Calculated properties

We ran r2SCAN with spin–orbit coupling on mobile holes (h⁺) in Cd3ZnS4 [P-43m, no. 215] and found that its Seebeck coefficient at 600 K and a carrier concentration of 1e+18 cm⁻³ is 707 μV K⁻¹, its Seebeck coefficient at 600 K and a carrier concentration of 1e+19 cm⁻³ is 509 μV K⁻¹, its Seebeck coefficient at 600 K and a carrier concentration of 1e+20 cm⁻³ is 313 μV K⁻¹ and its Seebeck coefficient at 600 K and a carrier concentration of 1e+21 cm⁻³ is 135 μV K⁻¹.
When 1T-Gd2CCl2 (600 K) is calculated with r2SCAN+rVV10, the phonon thermal conductivity along the a axis is 4.0 W m-1 K-1, the κ_lat (b axis) is 4.0 W m-1 K-1 and the κ_L,c is 0.73 W m-1 K-1.